Computed values

According to r2SCAN+rVV10, rhombohedral ordered Rb0.5K0.5SnBr3 (R3, #146) has a ⟨q_Bader⟩(Rb) of 0.87 e, a ⟨q_Bader⟩(K) of 0.87 e, a ⟨q_Bader⟩(Sn) of 1.18 e and a ⟨q_Bader⟩(Br) of -0.68 e.
According to r²SCAN, hexagonal intermetallic La3NiSn (P6_3/mmc, #194) has a ⟨q_Bader⟩(La) of 1.03 e, a ⟨q_Bader⟩(Ni) of -1.24 e and a ⟨q_Bader⟩(Sn) of -1.84 e.
At the r2SCAN+rVV10 level, AlNSCl3 (P21/c) shows a ⟨q_Bader⟩(Al) of 2.48 e, a ⟨q_Bader⟩(N) of -1.57 e, a ⟨q_Bader⟩(S) of 1.46 e and a ⟨q_Bader⟩(Cl) of -0.79 e.
According to r²SCAN, FePSe (P21/c) has a ⟨q_Bader⟩(Fe) of 0.47 e, a ⟨q_Bader⟩(P) of -0.13 e and a ⟨q_Bader⟩(Se) of -0.34 e.
According to r²SCAN, hexagonal strontium platinum boride SrPt6B2 (P6/mmm, #191) has a ⟨q_Bader⟩(Sr) of 1.43 e, a ⟨q_Bader⟩(Pt) of -0.40 e and a ⟨q_Bader⟩(B) of 0.50 e.
At the r2SCAN+rVV10 level, monoclinic ordered TlIn0.5Ga0.5Br2 (P2/m, #10) shows a ⟨q_Bader⟩(Tl) of 0.66 e, a ⟨q_Bader⟩(In) of 0.72 e, a ⟨q_Bader⟩(Ga) of 0.68 e and a ⟨q_Bader⟩(Br) of -0.68 e.
According to r2SCAN+U+rVV10, monoclinic CH10Cl3MnNO2 (P2_1/c, #14) has a ⟨q_Bader⟩(N) of -1.13 e, a ⟨q_Bader⟩(H) of 0.41 e, a ⟨q_Bader⟩(Mn) of 1.51 e, a ⟨q_Bader⟩(C) of 0.28 e, a ⟨q_Bader⟩(O) of -1.26 e and a ⟨q_Bader⟩(Cl) of -0.76 e.
According to r²SCAN, tetragonal intermetallic V5W4Al (P4/mmm, #123) has a ⟨q_Bader⟩(V) of 0.66 e, a ⟨q_Bader⟩(W) of -0.83 e and a ⟨q_Bader⟩(Al) of 0.02 e.
According to r²SCAN, Mg4AgAu (C2/m) has a ⟨q_Bader⟩(Mg) of 1.42 e, a ⟨q_Bader⟩(Ag) of -2.61 e and a ⟨q_Bader⟩(Au) of -3.08 e.
According to r2SCAN+U+rVV10, triclinic thallium molybdenum bromide TlMoBr6 (P-1, #2) has a ⟨q_Bader⟩(Tl) of 1.11 e, a ⟨q_Bader⟩(Mo) of 1.56 e and a ⟨q_Bader⟩(Br) of -0.44 e.
At the r²SCAN level, orthorhombic potassium silver oxide KAg3O2 (Ibam, #72) shows a ⟨q_Bader⟩(K) of 0.80 e, a ⟨q_Bader⟩(Ag) of 0.45 e and a ⟨q_Bader⟩(O) of -1.08 e.
According to r2SCAN+rVV10, monoclinic GeRb2Se2Te (C2/m, #12) has a ⟨q_Bader⟩(Rb) of 0.81 e, a ⟨q_Bader⟩(Ge) of 0.87 e, a ⟨q_Bader⟩(Te) of -0.73 e and a ⟨q_Bader⟩(Se) of -0.88 e.